Calculated properties

[HSE06] Mg4Ag2Cu [R-3m], neutral Mg monovacancy (13-fold site), 28-atom cell: near-Fermi-level density of states (DOS, window half-width ≈ 0.4 eV) = 0.293 states/eV per atom
[r²SCAN] MnFeIr2Co2Ga2 [P-4m2], vanadium replacing Mn, 1 in 4: lattice parameter a = 4.184 Å, lattice constant c = 5.883 Å, average bond length at the dopant site (8 nearest neighbors) = 2.535 Å, relative change in mean atomic volume = 0.377 %
[LDA] KInSbH(11-20) slab [R3m], 6.8 Å film: conduction band minimum below the vacuum level = 3.52 eV
[GGA-PBEsol] Fe15Co [Pm-3m], neutral Fe monovacancy (site 3 of 4), 32-atom cell, Co-rich: formation enthalpy = 2.43 eV
[GGA-PBEsol] Ta2W4Ga5B3 [C2]: formation enthalpy = 0.14 eV/atom
[PET-OMat-S (machine-learned potential)] Pd2Pt8Ag [C2/m]: GH = 46.90 GPa, VRH Young's modulus = 131.1 GPa, Γ-point frequency of the computational cell's topmost phonon branch = 185.7 cm^-1, Poisson's ratio νH in the Hill approximation = 0.398, longitudinal wave velocity of the polycrystalline aggregate = 3.902 km s⁻¹, transverse elastic wave velocity in the polycrystal = 1.608 km s⁻¹
[r²SCAN] Hf2V2C3N [Pmmm], neutral H interstitial defect, 32-atom cell, from the pure elements: formation enthalpy = 1.28 eV
[r²SCAN] Pb7S5SeTe [Imm2], P replacing S (site 5 of 5), 20% P: lattice parameter a = 4.245 Å, unit cell dimension b = 6.027 Å, lattice constant c = 30.81 Å, average bond length at the dopant site (6 nearest neighbors) = 2.939 Å, relative change in mean atomic volume = -0.783 %
[GGA-PBEsol] Mg3RuRh2Sn3 [P-62m], neutral interstitial Mg, 27-atom cell: near-Fermi-level density of states (DOS, window half-width ≈ 0.4 eV) = 0.440 states/eV per atom
[HSE06] Ba5Ga5Si [P-6m2], Sb substituting for Si, 1 in 4 (remark: doubtful): near-Fermi-level density of states (DOS, window half-width ≈ 0.4 eV) = 0.235 states/eV per atom
[MS-B86bl] TiSi3O8 [Pmmm], neutral O vacancy (site 4 of 4), 36-atom cell, from the pure elements (remark: doubtful: it includes the strain energy of another functional's geometry): formation enthalpy = 4.87 eV
[rVV10] HfZr3S6Se2 [P1], neutral interstitial Se, 24-atom cell, from the pure elements (remark: doubtful: it relaxed to a cell whose proportions differ from the given one's by over 8%): formation enthalpy = 1.65 eV
[HSE06] Mg5Y(10-10) slab [R32], 6.4 Å film: near-Fermi-level density of states (DOS, window half-width ≈ 0.2 eV) = 0.648 states/eV per atom
[PET-OMat-S (machine-learned potential)] 2H-germanium, Co at a substitutional site, 1 in 48: ΔE_sub = 1.73 eV
[HSEsol] TiV2Mo(110) slab [Fm-3m], 8.6 Å film: calculated VBM–CBM gap = 0.00 eV
[GGA-PBEsol] CdZn4Se4Te [Imm2]: Debye temperature from elastic constants = 238.2 K
[r²SCAN+SOC] Mo3Se3I [R-3], neutral I monovacancy, 28-atom cell, from the pure elements (remark: doubtful: it includes the strain energy of another functional's geometry): formation enthalpy = 2.74 eV
[r²SCAN] Mg2CdZn3S6 [Cm], Cl replacing S (next to 2 Cd and 2 Zn), 1 in 12: ΔE_sub = 1.56 eV
[GGA-PBEsol] Pt6Ni5Si [C2/m], Ag replacing Ni (site 3 of 3), 1 in 15 (remark: doubtful): ΔE_sub = 1.07 eV
[MACE-MPA-0 (machine-learned potential)] Cr2Pt6B(111) slab [Fm-3m], 18.4 Å film: E_surf = 1.42 J/m²
[r²SCAN+D4] RbCuFCl2(100) slab [I4/mcm], 10.9 Å film: work function φ = 6.34 eV
[r²SCAN] Au6Ag5Ge(010) slab [C2/m], 4.3 Å film: near-Fermi-level density of states (DOS, window half-width ≈ 0.2 eV) = 0.377 states/eV per atom
[LDA] PtTiNb2S8 [P3m1], neutral Pt-on-S antisite (site 5 of 8), 36-atom cell: near-Fermi-level density of states (DOS, window half-width ≈ 0.4 eV) = 0.406 states/eV per atom
[GGA-PBEsol] Sc2NiGa(110) slab [P4/mmm], 9.1 Å film: work function φ = 3.75 eV
[GGA-PBEsol] InSnI3 [R-3], neutral Sn vacancy, 30-atom cell, from the pure elements: formation enthalpy = 0.86 eV
[r²SCAN] TaW4Mo5(101) slab [P4/mmm], 6.2 Å film: E_surf = 3.78 J/m²
[GGA-PBEsol] WTe3O12 [R-3]: electron effective mass = 0.50 mₑ
[mBEEF] SrPb2Te3 [C2/m], Sn replacing Pb, 1 in 10 (remark: doubtful: it includes the strain energy of another functional's geometry): ΔE_sub = 0.48 eV
[GGA-PBEsol] Fe3Pt2Ni(110) slab [P4/mmm], 11.2 Å film: E_surf = 2.48 J/m²
[GGA-PBEsol] RbNa2H3 [Immm], neutral interstitial H, 30-atom cell: total spin moment ms of the cell = 1 μ_B, largest on-site spin moment = 0.031 μ_B
[HSE06] chalcopyrite cadmium tin phosphide [I-42d], Pb replacing Cd, 1 in 8 (remark: doubtful: it includes the strain energy of another functional's geometry): ΔE_sub = 1.84 eV
[r²SCAN] PtSi (platinum silicide), film, in (110) orientation,, about 8 Å thick, with Al for the outermost Si: work function φ = 4.45 eV